Calculated properties

O-vacancy defect in an a-In-Mg-O film composition of In:Mg = 5:1 (atomic), site mean by HSE06 (relaxed in HSE06) (remark: a learned potential made the glass; not checked against measurements) -> lowest single-hop barrier (charge +2, the vacancy moves) 0.61 eV